Computed values

formula  space group  case  functional  remark  Huang–Rhys S of the final charge state +2 after a vertical transition at the geometry of charge state +3
wurtzite zinc monoxide  P6_3mc  O-site P, total spin moment of 0 μB in the +3 charge state and 1 μB in the +2 charge state, with a metastable structure in the +3 charge state  HSE06  the same atoms are lower as another defect; a lower electronic state was found; it has rearranged away from the named sites; one charge is never the lowest (negative U); one vibration describes it poorly; from an extrapolated curve; such values missed their lab check  58